Simulation summary

* CuP2MoSe6 (#5): PBEsol+SOC total magnetic moment per atom 0.30 Bohr magnetons per atom
* FeCo3 (P4/mmm), on the lattice of FeRu3: DFT (LDA) total magnetic moment per atom 1.04 Bohr magnetons per atom
* CaGdSeS (#99): DFT (r2SCAN) (remark: not the ground state) total magnetic moment per atom 1.79 Bohr magnetons per atom
* Co5Ir (P4/mmm): PBEsol+SOC total magnetic moment per atom 1.35 Bohr magnetons per atom
* VAsSiO (#51): DFT (r2SCAN) total magnetic moment per atom 0.52 Bohr magnetons per atom
* MnCo2Ge (#225), +1.5% biaxial strain in the (001) plane: DFT (LDA) total magnetic moment per atom 1.25 Bohr magnetons per atom; vs experiment: unstrained MnCo2Ge (Fm-3m): saturation moment per atom 1.28 μB
* Pb2FeNbO6 (#225): DFT-PBEsol (remark: not the ground state) total magnetic moment per atom 0.48 Bohr magnetons per atom
* LiCaFeO3 (#5): DFT (r2SCAN) total magnetic moment per atom 0.00 Bohr magnetons per atom
* Cr2PdTe6 (#162), at 2 GPa: vdW-DF2 total magnetic moment per atom 0.56 Bohr magnetons per atom
* NdBiSbO4I (#139): hybrid DFT (HSE06) total magnetic moment per atom 0.38 Bohr magnetons per atom
* HfV2SSe5 (#156): r2SCAN+D3(BJ) total magnetic moment per atom 0.24 Bohr magnetons per atom
* Ni4Cu3 (#139), on the lattice of Zn4Cu3: DFT (r2SCAN) total magnetic moment per atom 0.37 Bohr magnetons per atom
* TiAg5 (#123): hybrid DFT (HSE06) total magnetic moment per atom 0.25 Bohr magnetons per atom
* SrCrO2 (#123): DFT-PBEsol (remark: not the ground state) total magnetic moment per atom 0.73 Bohr magnetons per atom
* CrNi6Bi (#123): WC total magnetic moment per atom 0.32 Bohr magnetons per atom
* FeS6F2 (#2), spins ferromagnetic: r2SCAN0 total magnetic moment per atom 0.44 Bohr magnetons per atom
* LaMnSb2 (P4/nmm): DFT (r2SCAN) total magnetic moment per atom 0.00 Bohr magnetons per atom
* CoPt6Al (#123): DFT (r2SCAN) total magnetic moment per atom 0.00 Bohr magnetons per atom
* FeCl2F6 (#148), at 3 GPa: r2SCAN+D3(BJ) total magnetic moment per atom 0.22 Bohr magnetons per atom
* Fe4CoNi15 (P4/mmm): DFT (r2SCAN) total magnetic moment per atom 1.28 Bohr magnetons per atom
* ZrMn2 (#227): DFT-PBEsol total magnetic moment per atom 0.46 Bohr magnetons per atom
* Pd9Ni2S (#123): DFT-PBEsol (remark: doubtful) total magnetic moment per atom 0.30 Bohr magnetons per atom
* CaCuTiH6 (F-43m): AM05 total magnetic moment per atom 0.12 Bohr magnetons per atom
* Ag2FeCuP2O8 (P-4), on the lattice of Ag2FeCuAs2O8: AM05 total magnetic moment per atom 0.36 Bohr magnetons per atom